formula & space group & case & method & remark & result \\
\hline
zinc-blende SiGe & F4̄3m, #216 & substitutional Nb impurity at the Si site, an ordered alloy, net spin 1 μB at charge 0 and 2 μB at charge -1 & DD-r²SCAN & - & mass-weighted lattice relaxation ΔQ between the 0 and -1 charge states 0.80 amu^½ Å; largest atom displacement on changing charge state, 0/-1 0.02 Å \\
gas-phase dissociation B(NMe3) → B + NMe3 & - & - & ωB97M-V//ωB97X-D3(BJ) & not checked against measurements & bond dissociation energy (BDE) at 0 K 0.90 eV \\
bare Ta(110) surface & - & ordered monolayer of the phosphonic acid C6H7O3P (R-PO(OH)2 → RPO3H* + ½ H2, R = phenyl) & rev-vdW-DF2 & this kind of calculation missed its lab check; at one density or more, a proton has passed between the heads, so the equation gives their average form & optimal packing density among 3.72, 4.35 and 5.21 (lowest energy per molecule) 3.72 molecules/nm² \\
splitting of chemisorbed SiHF₃ into adsorbed SiHF₂ and a fluorine adatom on Si-terminated NiSi₂(111) & - & - & rev-vdW-DF2 & not checked against measurements & reaction energy relative to isolated adsorbed species, without coadsorbate interactions -0.45 eV \\
bare Rh(111) & - & adsorbed product of the step N2H4 → NH2* + NH2* (N2H4 dissociates at its N-N bond), coverage 1.01 per nm² & r²SCAN on r²SCAN+rVV10 geometries & the product may have lower forms & work function after adsorption 4.24 eV \\
anatase TiO2 with 2 Sc for Ti and 2 F for O in 8 formula units & - & lowest arrangement found, stress-free & GGA-PBEsol & the same calculation in r2SCAN+rVV10 missed its lab check; these methods wrongly put other TiO2 phases below rutile & total energy with respect to the rutile phase -15.0 meV per formula unit \\
cubic Ge & Fd3̄m, #227 & in biaxial tension in (100), equal strains in the plane, free along its normal & r²SCAN & - & strain energy at 12% biaxial strain 206.6 meV atom⁻¹; strain energy at 14% biaxial strain 264.1 meV atom⁻¹; strain energy at 16% biaxial strain 323.0 meV atom⁻¹; strain energy at 17.3% biaxial strain 362.7 meV atom⁻¹; strain energy at 18% biaxial strain 381.8 meV atom⁻¹; strain energy at 19% biaxial strain 410.1 meV atom⁻¹ \\
bare W(110) & - & reaction [C4H10O3P]H* + Hf(OtBu)4 → [C4H10O3P]Hf(OtBu)3* + tBuOH (Hf(OtBu)4 = tetrakis(tert-butoxo)hafnium) at a full inhibitor layer of butylphosphonic acid (bound by BuPO3H2 → PC4H10O3* + ½ H2; 5.4 per nm²), less one molecule per cell,, 1.48 nm² cell, gas at 10 Pa & transition-state theory on rev-vdW-DF2//r²SCAN+rVV10 & not checked against measurements; a product has no bond to the surface, and might desorb; the reference layer relaxed to a lower form; with estimated vibrations & Arrhenius activation energy for desorption of the gaseous product at 250 °C 0.80 eV; log10(k_des/s⁻¹) of the gaseous product at 250 °C 8.7 \\
O vacancy in amorphous In–Ga–Zn–O with a cation ratio In:Ga:Zn of 2:3:1 & - & 174-atom sample no. 6 & HISS + transition-state theory with r²SCAN prefactors & a learned potential made the glass; not checked against measurements; the highest saddle's energy is only estimated; a lower path may be missing & log10 of the defect diffusion coefficient in cm²/s for charge state +2 at 100 °C -23.9; log10 of the defect diffusion coefficient in cm²/s for charge state +2 at 200 °C -18.9; log10 of the defect diffusion coefficient in cm²/s for charge state +2 at 300 °C -15.7; log10 of the defect diffusion coefficient in cm²/s for charge state +2 at 400 °C -13.5 \\
cubic PbTe (lead telluride) & Fm3̄m, #225 & (111) coherent twin boundary with an anion twin plane & r²SCAN & - & expansion normal to the fault plane 0.141 Å \\
OH⁻-mediated Si–Ge bond scission in the SiGe model cluster Si(OH)₃-GeH₃ in water & - & 3 further explicit waters, etchant at 1 mol/L, associative path & r²SCAN-D4/SMD//B3LYP-D4 & this method missed its lab check; ωB97M-V's barriers for Ge and SiGe are far above those from measured etch rates & activation free energy at 25 °C (largest rise from the reactants or any earlier minimum) 54.9 kJ mol⁻¹; lg(k/s⁻¹) per bond from Eyring theory at 25 °C and c(etchant) = 1 mol/L 3.2 \\
vitreous SiO₂ & - & reaction Si-O + H2O → Si-OH + H-O of one molecule with one Si-O bond, at one 1.65 Å bond picked for a low product, with the attacked Si bonded to 4 O, and the leaving O to 2 Si at an angle of 157° to the bond & PBE0-D3(BJ) on r²SCAN+rVV10 geometries & the same calculation in r2SCAN+rVV10 missed its lab check on reaction energies; a learned potential made the glass & reaction energy relative to the gas-phase molecule and the pristine glass (negative = exothermic) -0.80 eV \\